First-principles data

## Ni3Au2Cd3 (space group Pmmm), +1.6% biaxial strain in the (001) plane
PBE results
frequency of the lowest Γ-point optical mode (negative values denote imaginary frequencies): 55.06 cm⁻¹

## trigonal C3 Hf2 Zr1 (space group P-3m1, no. 164)
r2SCAN results
remark: doubtful: it includes the strain energy of another functional's geometry
heat of formation: -1.1 eV/atom

## tetragonal F1 H1 K2 (space group P4/mmm, no. 123), +3% biaxial strain in the (110) plane
PBEsol results
m_h* (harmonic average over directions): 1.253 m_0
total energy per atom referenced to zero strain: 5.316 meV atom⁻¹
average in-plane normal stress (+ tensile, − compressive): 1.319 GPa

## trigonal C3 Ge2 Si4 Sn1 (space group P3m1, no. 156)
PBEsol results
heat of formation: 0.4 eV/atom

## S2 W1, free-standing 2D crystal
PBEsol results
VBM depth below vacuum: 5.7 eV

## hexagonal Ge1 Si3 Y5 (space group P63/mcm, no. 193)
r2SCAN results
heat of formation: -0.8 eV/atom

## cubic Ag1 Al1 Cl6 K2 (space group Fm-3m, no. 225), -0.8% biaxial strain in the (001) plane
GLLB-SC results
remark: doubtful
m_h* (harmonic average over directions): 1.039 m_0

## tetragonal Cd3 S2 Se1 (space group I-4m2, no. 119)
Stillinger-Weber (force field) results
polycrystalline shear modulus in the Voigt-Reuss-Hill approximation: 37.69 GPa
polycrystalline Young's modulus (Hill): 93.06 GPa
stiffness matrix element C11: 111.2 GPa
stiffness matrix element C12: 26.46 GPa
stiffness matrix element C13: 37.52 GPa
stiffness matrix element C33: 100.4 GPa